crystal  symmetry  system  method  bulk modulus [GPa]
NaCl-type SnSb  -  -  DFT (LDA)  63
Cs3La3Si2Br4  No. 9  -  DFT-PBE  17
HfWB  No. 156  in the HfWC lattice  DFT (r2SCAN)  243
Ba2TaTiO6  No. 225  -  SevenNet-l3i5 (machine-learned potential)  144